Simulation summary

Crystal & Symmetry & System & Functional & Remark & Result \\
\hline
ordered Hf0.5Zr0.5O2 & Pc & pair made of Ta on the Hf site and La on the Hf site, polar orthorhombic phase, Hf and Zr in alternate (001) planes, charge -1, spin 1/2, about C1 symmetry, nucleus: Zr with 7 O at 2.04 to 2.26 Å, 3.45 Å from the atom with the most spin & HSE06 hybrid DFT & not checked against measurements; the sign means little, as η is near 1 & quadrupolar coupling constant of ⁹¹Zr 18.8 MHz; EFG asymmetry parameter η 0.92 \\
monoclinic zirconium(IV) oxide & - & pair made of the H interstitial and La on the Zr site, charge -1, spin 1/2, about C1 symmetry, nucleus: Zr with 7 O at 2.14 to 2.23 Å and 1 H at 2.37 Å, with the most spin & r²SCAN on HSE06 geometries & not checked against measurements; this charge is never the stable one & quadrupolar coupling constant of ⁹¹Zr -20.5 MHz \\